Calculated properties

InIr [C2/m] | r²SCAN | shortest interatomic distance: 2.675 Å
Mo4W4Nb3 [C2/m] | r²SCAN | shortest interatomic distance: 2.718 Å